Formula	Symmetry	System	lab value	Method	Remark	Result
monoclinic InAl2PAs2	C2/m	-	-	optB88-vdW	-	calculated band gap 0.00 eV
Cd2Zn3Se5	I-4m2	(100) surface, 6.1 Å film	-	DFT (PBEsol)	-	ionization energy 5.54 eV
orthorhombic Rh3GeBi2	Cmc2_1	-	-	r2SCAN+SOC	doubtful: it includes the strain energy of another functional's geometry	formation energy -0.26 eV per atom
tetragonal Ca4AuBi3	P4/mmm	Hg_Au, 1/4 substitution	-	HSE06 hybrid DFT	-	density of states within about 0.4 eV of the Fermi level 0.265 states/eV per atom
monoclinic Na6CdGe2(010)	C2/m	10.4 Å thick film	-	HSE06 hybrid DFT	doubtful: it includes the strain energy of another functional's geometry	surface energy 0.41 J/m²
NbSn3S8	P3m1	Br substituting for S (site 3 of 8), 1 in 24	-	PBEsol+DMFT	doubtful: the cells may differ in a second way, such as a distortion that only some of them made, so their differences needn't come from the stated change	largest lasting moment of a d shell in the paramagnet 0.343 μB
orthorhombic BaSc2ZrO6	Pmn2_1	La_Ba, 1/4 substitution	-	r2SCAN meta-GGA	-	net spin moment of the cell 1 μB; largest spin moment on one atom 0.096 μB
orthorhombic HfPtSi	Pnma	Ag_Hf, 1/8 substitution	-	DFT-LDA	doubtful: it includes the strain energy of another functional's geometry	substitution energy 3.25 eV
Rh6Zn5B	Immm	-	-	DFT (PBEsol)	-	calculated band gap 0.00 eV
GdNi4Si	Cmmm	-	-	DFT (PBEsol)	-	density of states within about 0.4 eV of the Fermi level 0.624 states/eV per atom; spin polarisation near the Fermi level 2.25 %; shear modulus (Hill average) 76.59 GPa; Young's modulus (Hill average) 199.6 GPa; largest spin moment on one atom 6.953 μB; Poisson's ratio (Hill average) 0.303
rhombohedral MnBi2GeS6	R3	-	-	DFT (PBEsol)	not the ground state	largest spin moment on one atom 2.717 μB
rock-salt ScS	-	Cu_Sc, 1/16 substitution	-	vdW-DF3-opt2	-	density of states within about 0.4 eV of the Fermi level 0.515 states/eV per atom
rhombohedral RuAgBi2O6	R3	Vac_Bi[0] (site 2 of 2), 30-atom supercell, elemental reference states	-	r2SCAN+D3(BJ)	doubtful: it includes the strain energy of another functional's geometry	formation energy 4.26 eV
MgCN2	-	(11-20)-oriented film, approx. thickness 8 Å, Cd instead of the outermost Mg	-	DFT (PBEsol)	-	ionization energy 5.10 eV
triclinic ordered W0.5Mo0.5S0.25Te1.75	P1	Se_Te (site 6 of 7), 1/14 substitution	-	r2SCAN+rVV10	-	lattice constant a 3.473 Å; lattice constant b 6.008 Å; lattice constant c 14.53 Å; mean distance from the doped site to its 3 nearest neighbours 2.546 Å; change in volume per atom -1.027 %
hexagonal Hf3Zr3MnSn2	P-62m	-	-	HSE12s	-	density of states within about 0.4 eV of the Fermi level 0.752 states/eV per atom
tetragonal Rb2TeO4	I4/mmm	-	-	DFT-LDA	-	calculated widest gap near the Fermi level 1.190 eV; calculated gap between filled and empty levels 1.190 eV
orthorhombic YbMgGe	Pnma	Vac_Yb[0], periodic cell with 24 atoms	-	AM05	-	density of states within about 0.4 eV of the Fermi level 0.371 states/eV per atom
orthorhombic RbCu2VS4	Ama2	Cs_Rb, 1/4 substitution	-	HSE06 hybrid DFT	-	substitution energy -0.16 eV
IrRhCo2	I-4m2	Ni substituting for Rh, 1 in 9	-	DFT (PBEsol)	-	substitution energy 0.15 eV
Si3As4	P-43m	neutral Si vacancy, 28-atom cell, As-rich	-	PET-MAD-S 1.6+D3(BJ) (machine-learned potential)	-	formation energy 0.88 eV
ZnVO3	P-1	-	-	DFT (PBEsol)	doubtful: the gap is so narrow that the bands may be inverted	electron effective mass 4.40 electron masses
tetragonal La4CuZn	P4/mmm	Cu_Zn[0], periodic cell with 24 atoms	-	r2SCAN meta-GGA	-	mean outward shift of the defect site's first shell of neighbours -0.057 Å; largest shift of a host atom 0.081 Å
hexagonal Pt3In(0001)	P6_3/mmc	11.5 Å thick film	bulk Pt3In (Cu3Au type, Pm-3m): band gap 0 eV (a metal, no gap)	HSE06 hybrid DFT	-	calculated band gap 0.00 eV